{"formula": "SnGe", "sg": "R3m", "case": "+0.8% biaxial strain in the (0001) plane", "xc": "GFN1-xTB (tight binding)", "volume per atom [Å³/atom]": 28.8}